When MgLaCo2P2 (space group P-3m1) is calculated with DFT-PBEsol, the formation energy is -0.84 eV atom⁻¹.

We ran DFT-PBEsol on lithium calcium iodide (Li2CaI4) (space group Cmmm) and found that its reciprocal of the direction-averaged inverse hole effective mass is 0.634 m0, its Voigt–Reuss–Hill shear modulus is 10.31 GPa, its Hill-averaged Young's modulus is 25.79 GPa, its Voigt-Reuss-Hill Poisson ratio ν_VRH is 0.250 and its isotropic aggregate V_P is 2.705 km s⁻¹.

When sodium gallium iodide (Na4GaI5) (space group I4/m) is calculated with DFT-PBEsol, the static dielectric constant κ is 11.1.

When Hf3RuCd2 intermetallic (space group P4/mmm) is calculated with DFT-PBEsol, the lowest ω_opt(Γ) (< 0 if imaginary) is 58.26 1/cm.